DFT results

At the r2SCAN level, monoclinic AgCoF6Li in Pc shows a volume of 11.9 Å³/atom.
According to r2SCAN+U+rVV10, monoclinic Bi2GaMnO6 in Cm has a volume of 12.8 Å³/atom.
At the PBE0 level, tetragonal ClFYb in P4/nmm shows a volume of 18.0 Å³/atom.
According to PBE, tetragonal Cu3Gd2Li15 in P4/mmm has a volume of 19.7 Å³/atom.
At the r2SCAN+D4 level, Ir3Se2Br5 in P-1 shows a volume of 24.6 Å³/atom.
According to PBE, monoclinic CuLi3O6 in C2/m has a volume of 9.6 Å³/atom.
At the r2SCAN level, Mg3Cu4Be5 in P1 shows a volume of 11.7 Å³/atom.
According to r2SCAN, orthorhombic BeCoSc in Cmcm has a volume of 13.1 Å³/atom.